Simulation summary

Task: estimate the r²SCAN result for Ca4As2HBr (R-3m).
Answer: static relative permittivity 30.5